First-principles data

With r2SCAN+U, we obtain for Rb2NiPd3F12 (space group C2) an electron density of states mass of 12 m_e, an effective density of conduction states at 300 K of 1.1e+21 per cm³, a distance to the next conduction band of its spin of 0.01 eV, a hole mass of 3.1 m_e, a hole density of states mass of 6.6 m_e and an effective density of valence states at 300 K of 4.3e+20 per cm³.
With r2SCAN+rVV10, we obtain for Rb3P2Br9 (space group P-3m1) an electron density of states mass of 0.62 m_e, an effective density of conduction states at 300 K of 1.2e+19 per cm³, a distance to the next conduction band of 0.62 eV, a hole mass of 0.87 m_e, a hole density of states mass of 2.0 m_e and an effective density of valence states at 300 K of 7e+19 per cm³.
With r2SCAN+rVV10, we obtain for C22H10O4 (space group P-1) an electron density of states mass of 2.1 m_e, an effective density of conduction states at 300 K of 7.4e+19 per cm³, a distance to the next conduction band of 0.76 eV, a hole mass of 11 m_e, a hole density of states mass of 8.8 m_e and an effective density of valence states at 300 K of 6.6e+20 per cm³.
With r2SCAN+rVV10, we obtain for C17H13FN2OS (space group P-1) an electron density of states mass of 5.8 m_e, an effective density of conduction states at 300 K of 3.5e+20 per cm³, a distance to the next conduction band of 0.35 eV, a hole mass of 4.2 m_e, a hole density of states mass of 4.9 m_e and an effective density of valence states at 300 K of 2.7e+20 per cm³.
Calculations on glaserite-type K3NaCr2O8 with r²SCAN yield an electron density of states mass of 14 m_e, an effective density of conduction states at 300 K of 1.3e+21 per cm³, a distance to the next conduction band of 0.00 eV, a hole mass of 5.5 m_e, a hole density of states mass of 16 m_e and an effective density of valence states at 300 K of 1.6e+21 per cm³.
Calculations on Sr2BiNbO6 (space group P4mm) with r²SCAN yield an electron density of states mass of 6.1 m_e, an effective density of conduction states at 300 K of 3.8e+20 per cm³, a distance to the next conduction band of 0.05 eV, a hole mass of 0.58 m_e, a hole density of states mass of 1.9 m_e and an effective density of valence states at 300 K of 6.6e+19 per cm³.
Calculations on Cs4U(SCN)8 (space group P4/n) with r2SCAN+rVV10 yield an electron density of states mass of 5.8 m_e, an effective density of conduction states at 300 K of 3.5e+20 per cm³, a distance to the next conduction band of its spin of 0.00 eV, a distance to the conduction bottom of the other spin of 0.80 eV, a hole density of states mass of 15 m_e and an effective density of valence states at 300 K of 1.5e+21 per cm³.
With r²SCAN, we obtain for La2O2Se (space group P-3m1) an electron density of states mass of 1.7 m_e, an effective density of conduction states at 300 K of 5.6e+19 per cm³, a distance to the next conduction band of 1.26 eV, a hole mass of 1.2 m_e, a hole density of states mass of 2.5 m_e and an effective density of valence states at 300 K of 1e+20 per cm³.
Calculations on Mn3Cr3Ti2O16 (space group P1) with r2SCAN+U yield an electron density of states mass of 4.6 m_e, an effective density of conduction states at 300 K of 2.5e+20 per cm³, a distance to the next conduction band of its spin of 0.11 eV, a distance to the conduction bottom of the other spin of 1.55 eV, a hole mass of 6.9 m_e and a hole density of states mass of 6.5 m_e.
With r2SCAN+U, we obtain for lithium manganate(V) (space group Pmn21) an electron density of states mass of 3.0 m_e, an effective density of conduction states at 300 K of 1.3e+20 per cm³, a distance to the next conduction band of its spin of 0.05 eV, a distance to the conduction bottom of the other spin of 0.90 eV, a hole mass of 6.2 m_e and a hole density of states mass of 6.3 m_e.
Calculations on Ruddlesden-Popper barium orthostannate with r²SCAN yield an electron density of states mass of 0.40 m_e, an effective density of conduction states at 300 K of 6.4e+18 per cm³, a distance to the next conduction band of 1.11 eV, a hole mass of 2.2 m_e, a hole density of states mass of 5.8 m_e and an effective density of valence states at 300 K of 3.5e+20 per cm³.
Calculations on C16H12FeO2Se (space group P-1) with r2SCAN+rVV10 yield an electron density of states mass of 5.5 m_e, an effective density of conduction states at 300 K of 3.3e+20 per cm³, a distance to the next conduction band of 0.22 eV, a hole mass of 5.5 m_e, a hole density of states mass of 9.1 m_e and an effective density of valence states at 300 K of 6.9e+20 per cm³.